When C12H33F12N6NaO12Si2 in P-1 is calculated with r2SCAN+rVV10, the silicon 3p occupation number per atom is 0.6, the occupied Si 3p band center relative to the valence band maximum is -5.90 eV, the carbon 2p occupation number per atom is 2.3, the occupied C 2p band center relative to the valence band maximum is -5.45 eV, the oxygen 2p occupation number per atom is 4.7 and the occupied O 2p band center relative to the valence band maximum is -3.15 eV.

When SrPdGa in P21/c, #14 is calculated with DFT-r2SCAN, the palladium 4d occupation number per atom is 9.4, the palladium 4d band centre (filled states only, Fermi level at zero) is -3.06 eV, the gallium 4s occupation number per atom is 1.4, the gallium 4s band centre (filled states only, Fermi level at zero) is -6.17 eV, the gallium 4p occupation number per atom is 2.5 and the gallium 4p band centre (filled states only, Fermi level at zero) is -1.95 eV.